Cd8SSeTe6 (Pmm2), +0.5% biaxial strain parallel to (100)
functional: DFT-PBE
longest Se bond length in the first coordination shell: 2.717 Å
εzz (z normal to the (100) plane): -0.428 %

TiAl2LaO6 (P3m1)
functional: DFT-PBE
calculated density: 5.147 g/cm^3
⟨dNN⟩: 2.031 Å
lattice parameter along the a axis: 3.197 Å
unit-cell edge length c: 12.27 Å
mean first-shell distance at the Al site: 2.094 Å

Al2Se3 (R-3c), on the lattice of Al2S3
functional: DFT (LDA)
hole eff. mass (directional harmonic avg.): 0.441 m0

Zr2GeSiO8 (Cmm2)
functional: DFT (LDA)
calculated bandgap energy: 2.43 eV